Computed values

Mn6GaGe (P4/mmm, #123), +2% biaxial strain in the (100) plane by PBEsol → density of states within about 0.2 eV of the Fermi level 0.963 states/eV per atom, spin polarisation near the Fermi level -3.79 %, largest spin moment on one atom 2.802 μB, energy relative to the unstrained cell 4.645 meV/atom, mean in-plane stress, positive in tension 2.780 GPa
WCr2PtC (P4/mmm, #123), -0.5% biaxial strain in the (001) plane by rMGGAC → theoretical band gap 0.00 eV
Cs2PtC6N6 (P-31m) by PBEsol → theoretical smallest direct gap 5.797 eV
Fe3CoAl4 (P4/mmm, #123) by rMS-RPBEl → theoretical band gap 0.00 eV
Co4PdCu (P-6, #174) by LDA → magnetic moment 1.14 μB/atom
CTe2 (Cmce, #64) by HSE06+D3 → volume 37.3 Å³/atom
Ag3GeF7 (R3m), +3% uniaxial strain along [11-20] by PBEsol (remark: doubtful) → hole mass (harmonic mean over directions) 5.815 m_e
PdFe8Pt (Cmmm, #65) by PET-OMat-S (machine-learned potential) → formation energy 0.02 eV/atom
Sc2TaVO8 (Amm2, #38) by PBEsol (remark: doubtful) → electron effective mass 1.46 m_e
Ba3BiAs4 (Immm, #71), +1.5% uniaxial strain along [001] by rVV10 → energy relative to the unstrained cell 1.026 meV/atom, uniaxial stress, positive in tension 0.642 GPa
Nb3Ir4Ge4 (Immm, #71) by r2SCAN → volume 15.9 Å³/atom
Pb2MoO4 (I4/mmm, #139) by TPSS → density of states within about 0.2 eV of the Fermi level 0.383 states/eV per atom
Nb2Al (I4/mmm, #139) by rSCAN → density of states within about 0.2 eV of the Fermi level 1.021 states/eV per atom, mean Fermi velocity 2.820 10⁵ m/s
Ag2SnS2Te (Cmc2_1, #36), +0.5% uniaxial strain along [100] by HSE06 → volume 27.6 Å³/atom
Ba6IrO (P-31m, #162) by SevenNet-l3i5 (machine-learned potential) → volume 52.6 Å³/atom
Y2Ni6AlTl3 (C2/m), +3% biaxial strain in the (100) plane, other dimensions held by r2SCAN → theoretical band gap 0.00 eV